First-principles data

Formula  Space group  Case  Functional  Result
Zr$_{2}$MoAu  P4/mmm  neutral Mo-on-Zr antisite, 32-atom supercell, referenced to the pure elements  r²SCAN+SOC  defect formation enthalpy ΔH$_{f}$ 1.18 eV
U$_{2}$Ni$_{2}$Sn  P4/mbm  (100) face, slab thickness = 13.3 Å  LDA  D(E) averaged from about 0.2 eV below to about 0.2 eV above E$_{F}$ 1.993 states/eV per atom; spin polarisation near the Fermi level 37.70 %; largest on-site spin moment 1.047 μB